DFT results

| Formula | Space group | Functional | Result | lab value |
|---|---|---|---|---|
| CrLiRbO4 | P31c, #159 | HSE | electronic permittivity 2.63; refractive index 1.62; birefringence 0.005; reflectance below the gap 0.056; electronic polarisability 9.61 Å³ per formula unit | - |
| Ba5Tm8Zn4O21 | I4/m | HSE | electronic permittivity 3.94; refractive index 1.99; birefringence 0.001; reflectance below the gap 0.109; electronic polarisability 61.5 Å³ per formula unit | - |
| FeCO3 | C2/c, #15 | r²SCAN+U and HSE06 | electronic permittivity 3.19; ionic permittivity 4.45; refractive index 1.79; birefringence 0.232; reflectance below the gap 0.080; electronic polarisability 4.94 Å³ per formula unit | FeCO3 (calcite type, R-3c): refractive index = 1.789 (geometric mean of ordinary (twice) and extraordinary indices); FeCO3 (siderite, R-3c): size of the birefringence = 0.242 (at 589 nm, uniaxial negative) |
| SnMnBaF6 | P3, #143 | r²SCAN+U and HSE06 | electronic permittivity 2.68; ionic permittivity 19.4; refractive index 1.64; birefringence 0.061; reflectance below the gap 0.058; electronic polarisability 12.0 Å³ per formula unit | - |
| Li2PtF6 | P42/mnm | HSE | electronic permittivity 2.47; refractive index 1.57; birefringence 0.051; reflectance below the gap 0.049; electronic polarisability 7.65 Å³ per formula unit | refractive index = 1.61 (single crystal, middle principal value) |
| Sr6Se5 | C2/m | r²SCAN and r²SCAN+rVV10 | electronic permittivity 6.71; ionic permittivity 5.85; refractive index 2.59; birefringence 0.016; reflectance below the gap 0.196; electronic polarisability 56.7 Å³ per formula unit | - |
| SrCoP2O8 | C2/m, #12 | r²SCAN+U and HSE06 | electronic permittivity 4.21; ionic permittivity 8.66; refractive index 2.05; birefringence 0.356; reflectance below the gap 0.119; electronic polarisability 17.6 Å³ per formula unit | - |
| weberite-type Ag2Te2O7 | - | HSE | electronic permittivity 4.93; refractive index 2.22; birefringence 0.216; reflectance below the gap 0.144; electronic polarisability 19.2 Å³ per formula unit | - |
| CdMgSe2 | I-42d, #122 | r²SCAN and r²SCAN+rVV10 | electronic permittivity 5.15; ionic permittivity 2.84; refractive index 2.27; birefringence 0.000; reflectance below the gap 0.151; electronic polarisability 15.0 Å³ per formula unit | - |
| Sn2CaP2 | P63/mmc, #194 | HSE | electronic permittivity 8.91; refractive index 2.99; birefringence 0.604; reflectance below the gap 0.248; electronic polarisability 24.8 Å³ per formula unit | - |
| LaCo3O6 | C2/m | r²SCAN+U | electronic permittivity 5.38; ionic permittivity 6.78; refractive index 2.32; birefringence 0.299; reflectance below the gap 0.158; electronic polarisability 16.4 Å³ per formula unit | - |
| ZnMgTe2 | Pmc21, #26 | r²SCAN and r²SCAN+rVV10 | electronic permittivity 6.17; ionic permittivity 2.47; refractive index 2.48; birefringence 0.038; reflectance below the gap 0.181; electronic polarisability 18.6 Å³ per formula unit | - |
| AlO3H3 | P212121, #19 | r²SCAN | electronic permittivity 2.70; ionic permittivity 3.78; refractive index 1.64; birefringence 0.023; reflectance below the gap 0.059; electronic polarisability 4.05 Å³ per formula unit | AlO3H3 (gibbsite, P21/c): size of the birefringence = 0.02 (at 589 nm); AlO3H3 (phase not stated): refractive index = 1.57 (powder) |
| LiAlO2 | I41/amd | r²SCAN | electronic permittivity 3.00; ionic permittivity 11.3; refractive index 1.73; birefringence 0.011; reflectance below the gap 0.072; electronic polarisability 2.96 Å³ per formula unit | LiAlO2 (phase not stated): refractive index = 1.624 (at 589 nm, in the basal plane) |
| MoW2Te2Se4 | P-6m2, #187 | HSE | electronic permittivity 12.2; refractive index 3.49; birefringence 1.519; reflectance below the gap 0.308; electronic polarisability 38.8 Å³ per formula unit | - |
| CdCu2GeSe2S2 | C2, #5 | r²SCAN | electronic permittivity 9.71; ionic permittivity 2.81; refractive index 3.12; birefringence 0.175; reflectance below the gap 0.264; electronic polarisability 30.3 Å³ per formula unit | - |
| GaPSe2S2 | P222, #16 | r²SCAN and r²SCAN+rVV10 | electronic permittivity 4.76; ionic permittivity 1.42; refractive index 2.18; birefringence 0.167; reflectance below the gap 0.138; electronic polarisability 21.3 Å³ per formula unit | - |
| strontianite (SrCO3) | - | r²SCAN | electronic permittivity 2.64; ionic permittivity 4.47; refractive index 1.63; birefringence 0.148; reflectance below the gap 0.057; electronic polarisability 5.46 Å³ per formula unit | refractive index = 1.61 (at 589 nm), size of the birefringence = 0.15 (strontianite, single crystal, at 589 nm) |
| Ga7S10 | R32 | r²SCAN | electronic permittivity 5.23; ionic permittivity 3.30; refractive index 2.29; birefringence 0.100; reflectance below the gap 0.153; electronic polarisability 53.8 Å³ per formula unit | - |
| Sn4OF6 | P212121, #19 | r²SCAN | electronic permittivity 3.42; ionic permittivity 8.87; refractive index 1.85; birefringence 0.013; reflectance below the gap 0.089; electronic polarisability 22.9 Å³ per formula unit | - |
| MgCdGe2P4 | I-4 | HSE | electronic permittivity 8.85; refractive index 2.97; birefringence 0.037; reflectance below the gap 0.247; electronic polarisability 30.7 Å³ per formula unit | - |
| Li2GeVO5 | P4/nmm, #129 | r²SCAN+U and HSE06 | electronic permittivity 3.32; ionic permittivity 11.4; refractive index 1.82; birefringence 0.072; reflectance below the gap 0.085; electronic polarisability 9.94 Å³ per formula unit | - |
| Sn7Ti3O20 | Cmmm, #65 | HSE | electronic permittivity 4.43; refractive index 2.10; birefringence 0.135; reflectance below the gap 0.126; electronic polarisability 44.3 Å³ per formula unit | - |
| BeCsAsO4 | Pna21, #33 | r²SCAN | electronic permittivity 2.76; ionic permittivity 3.97; refractive index 1.66; birefringence 0.008; reflectance below the gap 0.062; electronic polarisability 9.50 Å³ per formula unit | - |
| WZn2O4 | C2/c, #15 | HSE | electronic permittivity 5.87; refractive index 2.42; birefringence 0.235; reflectance below the gap 0.173; electronic polarisability 13.8 Å³ per formula unit | - |
| LiAg3O2 | Ibam | HSE | electronic permittivity 6.00; refractive index 2.45; birefringence 0.083; reflectance below the gap 0.177; electronic polarisability 12.5 Å³ per formula unit | - |
| Ta2CuSr3O9 | C2/m, #12 | HSE | electronic permittivity 4.12; refractive index 2.03; birefringence 0.028; reflectance below the gap 0.115; electronic polarisability 23.5 Å³ per formula unit | - |
| NbSnF7 | P21/m, #11 | HSE | electronic permittivity 3.00; refractive index 1.73; birefringence 0.029; reflectance below the gap 0.072; electronic polarisability 11.4 Å³ per formula unit | - |
| Nb4Ag2O11 | R3c, #161 | HSE | electronic permittivity 5.45; refractive index 2.34; birefringence 0.010; reflectance below the gap 0.160; electronic polarisability 29.5 Å³ per formula unit | - |
| Ag3PSe4 | Pmn21, #31 | r²SCAN | electronic permittivity 8.22; ionic permittivity 3.09; refractive index 2.87; birefringence 0.053; reflectance below the gap 0.233; electronic polarisability 32.9 Å³ per formula unit | - |
| Na3B3O4(OH)4 | Cc | r²SCAN | electronic permittivity 2.30; ionic permittivity 4.35; refractive index 1.52; birefringence 0.037; reflectance below the gap 0.042; electronic polarisability 12.2 Å³ per formula unit | - |
| V2SrO6 | Pnma, #62 | r²SCAN | electronic permittivity 4.33; ionic permittivity 11.3; refractive index 2.08; birefringence 0.244; reflectance below the gap 0.123; electronic polarisability 14.1 Å³ per formula unit | - |